Computed values

With DFT-PBEsol, we obtain for the (100) surface of Pd2GeSi (Pmn21) (5.2 Å film) a specific surface energy of 1.4 J m⁻².
Calculations on a two-dimensional crystal of PtTe (R-3m) (2-layer) with PBE+D3(BJ) yield a cleavage energy Ecl of 1.0 J m⁻².
With SevenNet-0 (machine-learned potential), we obtain for Ga4MgO8Zn (F-43m) a cell volume per atom of 11 A^3/atom.
With DFT-r2SCAN, we obtain for Al3As2GaSb2 (Pm) a heat of formation of -0.4 eV atom⁻¹.
With DFT-PBEsol, we obtain for As2In2MoW (C2/m) a heat of formation of 0.2 eV atom⁻¹.
Calculations on antimony incorporated on the selenium sublattice (SbSe) (next to 2 Mo and 1 W) in a sheet of MoSe4W (1/24 substitution) with DFT-PBE (remark: doubtful: it includes the strain energy of another functional's geometry) yield a substitutional energy of 2.0 eV.
Calculations on Ti substituting for V in VAl3O6 (R3) (1 in 4) with vdW-DF-C09 (remark: doubtful: it includes the strain energy of another functional's geometry) yield a substitutional energy of -1.8 eV.
Calculations on Al3GaSeTe3 (Immm) with DFT-PBEsol yield a calculated Eg of 0.0 eV.